Simulation summary

## Ti2AgLi (space group P4mm), Hf substituting for Ti (next to 4 Li and 8 Ti), 25% Hf
PBE results
density of states N(E) averaged over approximately E_F ± 0.4 eV: 0.607 states/eV per atom